{"formula": "alpha-cristobalite SiO2 (101) surface carrying 4.9 × 10¹⁴ single silanols/cm²", "case": "band of the Si-O stretch of OH bonded to Si (mixed with the bend of OH bonded to Si; motion of the slab's own bonds; the higher in wavenumber of 2 such; 4 modes per cell), cell covering 1.6 square nanometres", "xc": "HSE06-D3(BJ)", "remark": "such values missed their lab check in r2SCAN+rVV10", "intensity-weighted band center in the harmonic approximation [cm⁻¹]": 961}
{"formula": "interstitial Cu at the Σ3 (112)[1-10] symmetric tilt grain boundary in rock-salt TiN", "case": "one solute atom per 0.88 nm²", "xc": "RPBE", "remark": "not checked against measurements", "change in ideal work of separation per segregant atom, Rice-Wang thermodynamic model, segregant at its most favourable site on either fracture surface (negative if embrittling) [eV]": -1.07}
{"formula": "Ga_i in amorphous Ta4N", "case": "initial guess: largest voids, structure relaxed, mean across sites", "xc": "r²SCAN", "remark": "not checked against measurements; a learned potential made the glass", "E_sol (ref. bulk Ga) [eV]": -0.70}
{"formula": "diamond cubic Si", "sg": "Fd-3m", "case": "In on Si's site next to S on Si's site, charge 0, spin 1/2, about C3v symmetry, nucleus: Si with 4 Si at 2.35 to 2.36 Å, 5.86 Å from the atom with the most spin, mean of 3 alike", "xc": "PBEsol on HSE06 geometries", "remark": "probably depends on the cell's size", "spin density integrated over the atom's Voronoi cell [electrons]": 0.005}
{"formula": "lone Pd adatom on stepped Zn(0001) at the B step (triangular microfacet)", "xc": "r2SCAN+rVV10", "remark": "the adatom is metastable, as it's lower once it enters or rearranges the surface", "relative energy of the lower-edge step site (terrace = 0) [eV]": -0.809}
{"formula": "ZnInGaO4", "sg": "R3m", "case": "substitutional manganese on the zinc site (MnZn), ordered configuration, +3 charge state, 2 unpaired spins, carrier scattering excluded, defect density 1e20 cm⁻³", "xc": "HSE06 (partly with r2SCAN force constants) + T-matrix and Boltzmann transport", "remark": "the same calculation in r2SCAN missed its lab check on dopants that give free carriers; the defect's scattering is probably a little low; leaves out scattering by the defect's spin or reorientation; the real, disordered material conducts heat much less well", "mean defect-induced phonon scattering rate at 0.5 THz [ns⁻¹]": 0.17, "mean defect-induced phonon scattering rate at 1 THz [ns⁻¹]": 4.5, "mean defect-induced phonon scattering rate at 1.5 THz [ns⁻¹]": 53, "mean defect-induced phonon scattering rate at 2 THz [ns⁻¹]": 170, "mean defect-induced phonon scattering rate at 3 THz [ns⁻¹]": 89, "mean defect-induced phonon scattering rate at 4 THz [ns⁻¹]": 130}
{"formula": "shorted metal-ferroelectric-metal structure of Pca2_1 HfO2(001) with W(110) as top and bottom electrodes", "case": "film of 10 cation planes, bcc W strained to match the film, sharp interfaces with a single domain, polarization referenced to cubic fluorite, plane 1 at the interface the polarization points away from", "xc": "r2SCAN+rVV10", "remark": "not checked against measurements", "polar cation–anion off-centring along the film normal in cation layer 2 [Å]": 0.29, "polar cation–anion off-centring along the film normal in cation layer 3 [Å]": 0.30, "polar cation–anion off-centring along the film normal in cation layer 4 [Å]": 0.30, "polar cation–anion off-centring along the film normal in cation layer 5 [Å]": 0.30, "polar cation–anion off-centring along the film normal in cation layer 6 [Å]": 0.30, "polar cation–anion off-centring along the film normal in cation layer 7 [Å]": 0.30}
{"formula": "adsorbate-free Pt(111) surface", "case": "ordered monolayer of the thiol C7H8S (R-SH → RS* + ½ H2, R = benzyl), 2-molecule cell, 5 molecules/nm²", "xc": "r2SCAN+rVV10 on rev-vdW-DF2 geometries", "remark": "this kind of calculation missed its lab check; such changes were mostly too negative", "work function shift ΔΦ on coating [eV]": -2.23}
{"formula": "crystalline GaSb (F-43m) containing 6.25 Be_Ga impurities per hundred Ga sites (1.1×10²¹ cm⁻³)", "case": "periodic supercell, dopant charge state q = 0, undoped r2SCAN+rVV10 cell parameters, site point group -43m", "xc": "r²SCAN", "remark": "not checked against measurements", "average distance from Be to its nearest neighbors [Å]": 2.476, "Be off-center displacement [Å]": 0.00, "avg. NN bond length of the replaced host atom (undoped) [Å]": 2.643}
{"formula": "gas-phase reaction Cu(Me-amd) → Cu + Me-amd", "case": "Me-amd: N,N'-dimethylacetamidinato", "xc": "a collision-limit estimate on CCSD(T)//PBE0-D3(BJ)", "remark": "not checked against measurements; the program warned about an electronic state", "log10 of the upper limit to the high-pressure-limit rate constant (s⁻¹) at 200 °C": -14.3, "log10 of the upper limit to the high-pressure-limit rate constant (s⁻¹) at 300 °C": -8.9, "log10 of the upper limit to the high-pressure-limit rate constant (s⁻¹) at 400 °C": -5.1}
{"formula": "hydroxylated monoclinic-phase HfO2(-111) at 2.3 terminal plus 2.3 bridging OH per nm²", "case": "reaction O-H* + O-InMe2* → (O)2InMe* + CH4 (later ligand exchange; following O-H* + InMe3 → O-InMe2* + CH4; the grafted In is bonded to one O and one OH of the surface), calculated in a cell of 1.31 square nanometers", "xc": "r2SCAN+rVV10", "remark": "this method missed its lab check on barriers", "energy barrier [eV]": 1.58, "ΔE‡_rev (adsorbed products → TS) [eV]": 1.24}
{"formula": "the reaction Al(N(CH3)2)(Me-amd)* → Al(N(CH3)2)* + Me-amd* on Al-terminated Ni2Al3(10-11)", "case": "Me-amd: N,N'-dimethylacetamidinate", "xc": "rev-vdW-DF2", "remark": "this method puts whole depositions too far uphill", "reaction energy relative to isolated adsorbed species, without coadsorbate interactions [eV]": -0.21}
{"formula": "ceria (CeO2)", "sg": "Fm-3m", "case": "Ir on Ce's site", "xc": "r2SCAN with HSE06 band edges", "remark": "spin-orbit coupling matters here, and is left out; less sure for a partly filled d or f shell; r2SCAN misplaces the host's 4f levels; a charge may not be stable; the host's gap may be too narrow", "E(+3/+4) - E_VBM [eV]": 1.08, "E_CBM - E(+3/+4) [eV]": 2.54, "E(+2/+3) - E_VBM [eV]": 1.13, "E_CBM - E(+2/+3) [eV]": 2.50, "E(+1/+2) - E_VBM [eV]": 1.16, "E_CBM - E(+1/+2) [eV]": 2.47}
{"formula": "a Si dangling bond (backed by three O) near the interface of SiO2 on Si0.75Ge0.25(110) strained to Si", "case": "4.3 Å into the amorphous SiO2 from interface 2, total charge 0, reaction: Si-H + H2O → Si-OH + H2", "xc": "r²SCAN", "remark": "one path at one site in one model; may include a change elsewhere in the stack; only H's modes are counted; not checked against measurements", "ZPE correction to the forward barrier (H) [eV]": -0.170, "zero-point energy contribution to the forward reaction barrier for deuterium [eV]": -0.120, "ZPE(transition state) − ZPE(final state) for hydrogen [eV]": 0.034, "ZPE(transition state) − ZPE(final state) for deuterium [eV]": 0.024, "reaction-energy shift from zero-point motion for ¹H [eV]": -0.204, "difference in zero-point energy between products and reactants, with deuterium [eV]": -0.144}
{"formula": "an extra Nb atom in amorphous Si3N4", "case": "Fermi level at mid-gap", "xc": "HSE06 on r2SCAN geometries", "remark": "not checked against measurements; a learned potential made the glass; the guest binds to a flaw of the glass in some cells", "stable charge state q [e]": 1}
{"formula": "reaction of adsorbed Al(CH3CH(CH2)CH3) with adsorbed H to form adsorbed Al and adsorbed CH3CH(CH3)CH3 on the Al/Ru-terminated RuAl(110) surface", "xc": "harmonic transition-state theory on optB88-vdW//rev-vdW-DF2", "remark": "the same calculation in rev-vdW-DF2 missed its lab check on barriers", "common logarithm of the rate constant of the forward reaction in s⁻¹ per site, at 200 °C and unit coverages": -5.0, "common logarithm of the rate constant of the forward reaction in s⁻¹ per site, at 300 °C and unit coverages": -1.9, "common logarithm of the rate constant of the forward reaction in s⁻¹ per site, at 400 °C and unit coverages": 0.4, "lg(k_rev/s⁻¹) at 300 °C, site-normalised, unit coverages": 0.3}
{"formula": "FSG (SiOF) with 7 at.% F (modeled as Si36F8O68)", "case": "reaction Si-O + H2S → Si-SH + H-O of one molecule with one Si-O bond, lowest located in a site search for this bond type", "xc": "r2SCAN on r2SCAN+rVV10 geometries", "remark": "the same calculation in r2SCAN+rVV10 missed its lab check on reaction energies; the glass is a bond-switching model", "reaction energy relative to the gas-phase molecule and the pristine glass (negative = exothermic) [eV]": 0.39}
{"formula": "amorphous multicomponent oxide with In, Ga and Zn cations in a mole ratio of 1:1:2", "case": "In atom (bonded to 5 O; to 6 O without the defect; 2.77 Å from the defect) at an O vacancy (charge +2; the missing O was bonded to 2 In, 1 Ga and 1 Zn; nearest metals In at 2.3 Å, Zn at 2.5 Å, Ga at 2.8 Å, In at 2.8 Å and Ga at 3.0 Å)", "xc": "r²SCAN", "remark": "not checked against measurements; a learned potential made the glass; without the cell's charged background, about 0.2 eV higher per unit of positive charge; with the core hole its sign may differ", "initial-state chemical shift of the In 1s binding energy from its mean in the defect-free film [eV]": 0.09, "initial-state In 1s core-level shift (CLS) from the same atom's binding energy in the pristine structure [eV]": 0.17}
{"formula": "amorphous multicomponent oxide with In, Ga and Zn cations in a mole ratio of 1:2:1", "case": "Ga atom (bonded to 4 O at 1.83 to 1.87 Å), sample 8, generated by quenching, no defect introduced", "xc": "LAK on r2SCAN geometries", "remark": "such values missed their lab check; a learned potential made the glass", "quadrupole interaction constant C_Q of the ⁷¹Ga nucleus [MHz]": 12.3}
{"formula": "amorphous Zr2Al2O7", "case": "reaction Al-O + H2 → Al-H + H-O of one molecule with one Al-O bond, at one 2.08 Å bond picked as typical, with the attacked Al bonded to 5 O, and the leaving O to 2 Al and 2 Zr at angles of 91°, 94° and 109° to the bond", "xc": "r2SCAN on r2SCAN+rVV10 geometries", "remark": "the same calculation in r2SCAN+rVV10 missed its lab check on reaction energies; a learned potential made the glass; other bonds change too; the search is unsure in glasses with a metal", "reaction energy relative to the gas-phase molecule and the pristine glass (negative = exothermic) [eV]": 1.39}
{"formula": "wurtzite ZnO", "sg": "P63mc", "case": "substitutional aluminum on the zinc site complexed with substitutional lithium on the zinc site (AlZn–LiZn), charge 0, Cs symmetry, local vibrational mode: the 2nd highest of 10", "xc": "r²SCAN", "remark": "its lab check passed, but had no case like this", "harmonic wavenumber [cm⁻¹]": 687}
{"formula": "GaSb", "sg": "F-43m", "case": "in shear on (111) along [-1-12], other stresses relaxed", "xc": "PBEsol", "shear force per unit deformed area at 1.4% shear strain [GPa]": 0.37, "shear force per unit deformed area at 3.5% shear strain [GPa]": 0.95, "shear force per unit deformed area at 7% shear strain [GPa]": 1.94, "shear force per unit deformed area at 10.5% shear strain [GPa]": 2.97, "shear force per unit deformed area at 14% shear strain [GPa]": 3.89, "shear force per unit deformed area at 17.5% shear strain [GPa]": 4.69}
{"formula": "amorphous gallium zinc oxide with an atomic Ga:Zn ratio of 2:1", "case": "Ga atom (bonded to 4 O; 2.46 Å from the defect) at interstitial H (charge -1; as a hydroxyl; nearest metals Ga at 2.5 Å, Zn at 2.5 Å, Zn at 2.5 Å, Zn at 2.6 Å and Ga at 2.7 Å)", "xc": "HSE06 on r2SCAN geometries", "remark": "such values missed their lab check; a learned potential made the glass; metals trap two of the electrons; includes a lasting rearrangement of the glass; the sign means little, as η is near 1", "quadrupole interaction constant C_Q of the ⁷¹Ga nucleus [MHz]": -12.4}
{"formula": "Ta3N5", "sg": "Cmcm", "case": "interstitial Fe, with the pure elements as reservoirs", "xc": "rev-vdW-DF2 with HSE06 band edges", "remark": "a lower state may be missing; not checked against measurements", "ΔH_f (E_F = E_VBM + E_g/2) [eV]": 0.46, "energetically most favorable charge state, Fermi level halfway between VBM and CBM [e]": 2}
{"formula": "second intermediate in the aqueous cleavage of the B-N bond of B(NH2)(OH)-NHB(NH2)2 (a cluster model of boron nitride) by H3PO4", "case": "3 further explicit waters, etchant at 1 mol/L, associative path; at this point: adduct", "xc": "ωB97M-V/SMD//B3LYP-D4", "bond order (Wiberg) of the B–N linkage to the departing fragment": 0.64, "IAO charge on the central B atom [e]": 0.83, "net atomic charge of the leaving N from IAO population analysis [e]": -0.71}
{"formula": "4H-SiC", "case": "antisite silicon on the carbon sublattice complexed with substitutional vanadium on the silicon site, polytype 4H, total charge Q = -1, local symmetry C_3v", "xc": "RPBE at r2SCAN's lattice", "average distance between the defect Si atom and 3 neighboring Si atoms [Å]": 2.184}
{"formula": "CH3C(CH2)N adsorbed on the Al/Cu-terminated (001) surface of η2-CuAl, indexed with b < c < a", "xc": "rev-vdW-DF2", "nearest surface Al distance from adsorbate C [Å]": 2.13, "nearest surface Al distance from adsorbate N [Å]": 1.96, "adsorbate C–H bond length [Å]": 1.10, "longest C-C bond length in the adsorbate [Å]": 1.51, "adsorbate C–N bond length [Å]": 1.32}
{"formula": "solid Zn(C11H11N2)2 (C11H11N2 has SMILES Cc1cc(C)c(-c2ccccn2)[n-]1)", "case": "molecular solid, P-1, 4 f.u. per primitive cell", "xc": "r2SCAN-D4//rev-vdW-DF2", "remark": "the same calculation in rev-vdW-DF2 missed its lab check on differences between like compounds", "electronic sublimation energy (no vibrational corrections) [kJ mol⁻¹]": 149.1, "Δ_subH at 298 K (approximated by static Δ_subE − 2RT) [kJ mol⁻¹]": 144.1, "D4 dispersion contribution to the static sublimation energy [kJ mol⁻¹]": 97.2}
{"formula": "a-HfO2/a-InGa3Zn2O8 stack", "case": "Ga vacancy with added 2 H (charge -1; 2.9 Å into the amorphous InGa3Zn2O8 from the interface; nearest its centre are H at 1.0 Å, H at 1.1 Å and O at 1.7 Å) in a stack", "xc": "PBEsol on HSE06 geometries", "remark": "atoms' shifts narrowly missed their lab check; one small model of the interface; includes a wider rearrangement of the stack", "defect-induced ΔE_B(O 1s) (initial state, one atom 1.7 Å from the defect center, lower of 2 distinct values there) [eV]": 0.31, "defect-induced O 1s BE shift without final-state effects (one atom 1.7 Å from the defect center, higher signed value of the 2 site types there) [eV]": 0.68, "initial-state contribution to the defect-induced O 1s binding-energy shift of an atom 2.0 Å from the defect's center [eV]": -0.65, "initial-state contribution to the defect-induced O 1s binding-energy shift of an atom 2.2 Å from the defect's center [eV]": -0.84, "initial-state contribution to the defect-induced Ga 2p binding-energy shift of an atom 2.5 Å from the defect's center [eV]": 0.42, "initial-state contribution to the defect-induced O 1s binding-energy shift of an atom 2.9 Å from the defect's center [eV]": 0.45}
{"formula": "uncovered (110) surface of GeO2 with the rutile structure", "case": "ordered monolayer of the phosphonic acid C4H11O3P (R-PO(OH)2 → RPO3H* + H*, R = butyl, H* on a surface anion), 3-molecule cell, 4.2 molecules/nm²", "xc": "rev-vdW-DF2", "remark": "this kind of calculation missed its lab check; sensitive to the slab's thickness; such changes were mostly too negative; not every molecule is bonded to the surface; protons moved, so the layer isn't quite the equation's product", "WF shift vs. uncoated substrate (flat-band vacuum-level step) [eV]": -2.65}
{"formula": "individual Sb atom on the (100) surface of Ni", "xc": "RPBE", "exchange-reaction energy with a surface atom [eV]": 0.952}
{"formula": "Mo3Si", "sg": "Pm-3n", "case": "Cr in solid solution, rich limits from the elemental reference phases or the onset of spontaneous vacancy formation, neglecting secondary compound phases", "xc": "r²SCAN", "remark": "this method missed its lab check", "activation energy for Mo-vacancy-mediated diffusion at equilibrium under Mo-rich conditions, referenced to the most stable site [eV]": 4.87, "equilibrium E_a for Mo-vacancy-assisted diffusion from the ground-state site, Si-rich [eV]": 4.43}